First-principles data

Calculations on Be-Sn co-doped wurtzite GaN with 8.33% Be and 8.33% Sn on the cation sites (zero stress, single Ga₄₀Be₄Sn₄N₄₈ SQS, homogeneous polarization switching via the nonpolar h-BN-like phase) with r²SCAN+rVV10 yield an anion switching displacement relative to the cations (mean) of 1.268 Å and a path-averaged effective charge of an anion of -2.97 e.
Calculations on polar orthorhombic (Pca21) HfO2 with Ti on 12.5% of the cation sites ((111) film at 0% biaxial strain, one quasi-random Hf28Ti4O64 cell, uniform polarization reversal with oxygen crossing the cation planes, through Pbcm) with r²SCAN+rVV10 yield an anion switching displacement relative to the cations (mean) of 0.694 Å and a path-averaged effective charge of an anion of -2.04 e.
Calculations on the polar Pca2₁ phase of HfO₂ with 6.25 cat.% Ca and compensating vacancies on 3.12% of O sites ((111) layer under equibiaxial strain of -2%, one Hf₃₀Ca₂O₆₂ special quasi-random cell, domain-wall-free polarization reversal through the tetragonal phase) with r²SCAN+rVV10 (remark: the tetragonal structure is distorted) yield an anion switching displacement relative to the cations (mean) of 0.513 Å and a path-averaged effective charge of an anion of -1.95 e.
Calculations on Mg,Ta-codoped polar orthorhombic HfO₂ (Pca2₁) with 6.25% Mg and 12.5% Ta on the cation sites (σ = 0, one Hf₂₆Ta₄Mg₂O₆₄ SQS supercell, coherent polarization reversal with polar/spacer layer exchange) with r²SCAN+rVV10 yield an anion switching displacement relative to the cations (mean) of 0.552 Å and a path-averaged effective charge of an anion of -1.97 e.
With r²SCAN+rVV10, we obtain for La,Mo-codoped polar orthorhombic ZrO₂ (Pca2₁) with 12.5% La and 6.25% Mo on the cation sites (σ = 0, Zr₂₆La₄Mo₂O₆₄ SQS (one configuration), homogeneous P reversal through P4_2/nmc) (remark: the tetragonal structure is distorted) an anion switching displacement relative to the cations (mean) of 0.442 Å and a path-averaged effective charge of an anion of -1.96 e.